DFT results

Y2Se3 (C2/c), (010) surface, 18.0 Å film; DFT (PBEsol); surface energy: 0.49 J/m²
MgTiAu₄(010) (Cmmm), t_film = 17.2 Å; MACE-MPA-0 (machine-learned potential); surface energy: 1.09 J/m²